## PdCa4O6 in #167, Mg at the Ca position (Mg(Ca)) (6-fold site), substitution level 1/16
HSEsol results
calculated widest gap near the Fermi level: 3.637 eV
calculated gap between filled and empty levels: 3.637 eV